Simulation summary

At the GGA-PBEsol level, post-aragonite calcium carbonate (at 6 GPa) shows a computed band gap of 4.27 eV.

According to PBEsol+SOC, Mg4Ce2PtCu (space group Amm2) has a computed band gap of 0.00 eV.

According to GGA-PBEsol, calcium lead tin oxide (CaPbSn2O6) (space group P4/mmm) has a computed band gap of 1.67 eV.

According to HSEsol, Li2UF8 (space group I4/mmm) has a computed band gap of 4.71 eV.

In experiments on unstrained Ga2S3 (Cc), the band gap is 3.2 eV. According to GLLB-SC, alpha′-gallium(III) sulfide (space group Cc) (+3.38% shear strain between [001] and [010]) has a computed band gap of 3.39 eV.

According to HSE06, Ga2SbP (space group Pmc21) (on the lattice of Ga2AsP) has a computed band gap of 0.93 eV.

At the HSE06 level, fluorite-type palladium dihydride shows a computed band gap of 0.00 eV.

At the WC level, thallium rubidium potassium chloride (TlRbK2Cl4) (space group P2/m) shows a computed band gap of 4.02 eV.

At the mBEEF level, hafnium vanadium oxide (HfVO4) (space group C2/m) (+0.8% biaxial strain in the (001) plane) shows a computed band gap of 0.95 eV.

According to mBEEF, ordered Cd0.8Hg0.2Te0.4Se0.6 (space group Cm) has a computed band gap of 0.20 eV.

At the HSE06 level, stannite-type CuMn2InSe4 (space group I-42m) (-1% uniaxial strain along [110]) shows a computed band gap of 1.89 eV.

According to PBEsol0, Ba2TiO3F2 (space group P4/nmm) has a computed band gap of 4.56 eV.

According to r2SCAN+rVV10, CrMnO2F2 (space group Cmmm) has a computed band gap of 0.00 eV.

According to TM, InPbBi (space group Cm) has a computed band gap of 0.00 eV.

According to LAK, intermetallic Ca2PdAu3Al2 (space group P3m1) has a computed band gap of 0.00 eV.

At the HSE06 level, ordered Hf0.5Zr0.5Sb0.5As0.5 (space group P-6m2) shows a computed band gap of 0.00 eV.